DFT results

| Formula | Symmetry | Case | Theory | Remark | Result |
|---|---|---|---|---|---|
| monoclinic CuHg$_2$BSe$_2$S$_2$ | C2, #5 | 1 + 1 superlattice | r²SCAN | - | median of the optical transition energies 2.936 eV |
| orthorhombic La$_2$Y$_2$GePTe$_2$ | Cmm2, #35 | 2 + 2 superlattice | HSE | - | enthalpy of formation -1.5 eV atom⁻¹ |
| tetragonal YCoFeSiGe | P$\bar{4}$m2, #115 | 1 + 1 superlattice | LAK | - | enthalpy of formation -0.3 eV atom⁻¹ |
| BiSbNb2O8 | Cm | 2 + 2 superlattice | r²SCAN | - | average volume per atom 14 Å^3/atom |
| lutetium oxide bromide | - | ultrathin sheet, two layers, parallel, Br over Lu | r²SCAN+D3(BJ) | - | computed energy band gap 4.2 eV |
| tetragonal ScTiGa | P4/nmm, #129 | - | AM05 | doubtful: the run may have ended in a false, metastable or unconverged electronic or spin state | maximum local spin moment 0.000 μ_B |
| monoclinic AuAl | P2$_1$/m, #11 | - | DFT-LDA | - | average DOS within approximately ±0.4 eV of the Fermi level 0.233 states/eV per atom |
| tetragonal LuSe$_2$ | P4/nmm, #129 | - | DFT-LDA | doubtful: it includes the strain energy of another functional's geometry | enthalpy of formation -1.5 eV atom⁻¹ |
| hexagonal Rb2AgCuTe2 | P-6m2 | - | vdW-DF-cx | - | enthalpy of formation -0.6 eV atom⁻¹ |
| trigonal manganese disulphide | P$\bar{3}$m1, #164 | - | r²SCAN+SOC | - | magnetic moment per atom 1.0 μ_B/atom |
| orthorhombic FeRuAlP | Pmm2, #25 | 1 + 1 superlattice | GGA-PBEsol | - | enthalpy of formation -0.4 eV atom⁻¹ |
| Cu4Ge2Se3S3 | Pmm2 | 1 + 1 superlattice | PET-OMAD-S (machine-learned potential) | - | enthalpy of formation -0.3 eV atom⁻¹ |